Calculated properties

With r2SCAN, we obtain for Fe3Be2Ge (P-3m1) (ISPIN = 1) a formation energy per atom of 0.2 eV atom⁻¹. Calculations on K2CoI2Br2 (P-4) with r²SCAN+U yield a formation energy per atom of -1.3 eV atom⁻¹. With r²SCAN+rVV10, we obtain for Pd4O3Cl2 (I-4m2) a formation energy per atom of -0.6 eV atom⁻¹. Calculations on RaHfO3 (Pm-3m) with HSE06 yield a formation energy per atom of -3.4 eV atom⁻¹. With r2SCAN, we obtain for Al3RhO6 (R-3) a formation energy per atom of -2.7 eV atom⁻¹. With r2SCAN, we obtain for Ti4B5O (Cmcm) a formation energy per atom of -1.4 eV atom⁻¹. With r²SCAN+U, we obtain for NaVMo2O8 (P2) a formation energy per atom of -2.1 eV atom⁻¹. With r2SCAN, we obtain for BaP2N4 (P-31m) a formation energy per atom of -1.0 eV atom⁻¹. With r²SCAN+U, we obtain for BaZnO2 (barium zincate) (I-42d) (ISPIN = 1) a formation energy per atom of -2.2 eV atom⁻¹. Calculations on PtSn2O6 (Pnnm) with r2SCAN yield a formation energy per atom of -1.4 eV atom⁻¹. With PBE, we obtain for HfIr3B (Pm-3m) a formation energy per atom of -0.6 eV atom⁻¹. Calculations on Sc2Fe3Ge (P63/mmc) with r2SCAN yield a formation energy per atom of -0.4 eV atom⁻¹. With r2SCAN, we obtain for La2Fe5Ni12 (C2/m) a formation energy per atom of -0.1 eV atom⁻¹. With r²SCAN+rVV10, we obtain for NaFe3O5 (C2/m) a formation energy per atom of -1.7 eV atom⁻¹. With r2SCAN, we obtain for Mn4FeOs (Cmmm) a formation energy per atom of 0.0 eV atom⁻¹. With PBE, we obtain for RbGd2F7 (Aem2) a formation energy per atom of -3.7 eV atom⁻¹. With r2SCAN, we obtain for LaRuRhAs2 (I-4m2) a formation energy per atom of -0.9 eV atom⁻¹. Calculations on TiBr2F (Immm) with r²SCAN+U+rVV10 yield a formation energy per atom of -2.2 eV atom⁻¹. Calculations on H2SeO3 (P-1) with r²SCAN+D4 yield a formation energy per atom of -0.9 eV atom⁻¹. When H2SeO3 (P212121) is measured, the formation enthalpy is -524.46 kJ/mol (298 K). With r2SCAN, we obtain for K6Au3Bi (Fm-3m) a formation energy per atom of -0.1 eV atom⁻¹. Calculations on K2GdF5 (I4mm) with r²SCAN+rVV10 yield a formation energy per atom of -3.5 eV atom⁻¹. With r²SCAN+U+rVV10, we obtain for Mn4AsCl5 (P-1) a formation energy per atom of -1.2 eV atom⁻¹. Calculations on CsPbLuF6 (P21) with PBE yield a formation energy per atom of -3.2 eV atom⁻¹. With PBEsol, we obtain for fergusonite lanthanum niobate (C2/c) a formation energy per atom of -3.2 eV atom⁻¹. With PBE, we obtain for Fe4Pt (R-3m) a formation energy per atom of -0.1 eV atom⁻¹. Calculations on Li4Ge7O16 (R-3m) with PBEsol yield a formation energy per atom of -1.9 eV atom⁻¹. Calculations on (H3O)H2SO4(HSO4)·H2O (P1) (ISPIN = 1) with r2SCAN yield a formation energy per atom of -1.2 eV atom⁻¹. Calculations on Mn2O2(SeO4) (C2) with r2SCAN yield a formation energy per atom of -1.4 eV atom⁻¹. With PBE, we obtain for Sn2(BO3)Br (P-3c1) a formation energy per atom of -1.6 eV atom⁻¹. With r2SCAN, we obtain for Ni2Si (dinickel silicide) (C2/m) (ISPIN = 1) a formation energy per atom of -0.5 eV atom⁻¹. When Ni2Si (Pnma) is measured, the formation enthalpy is -33.6 kcal/mol (298 K). Calculations on CeScOs2Si4 (Immm) with PBE yield a formation energy per atom of -0.7 eV atom⁻¹. Calculations on orthorhombic YMnO3 (Pnma) with PBE+U yield a formation energy per atom of -2.9 eV atom⁻¹.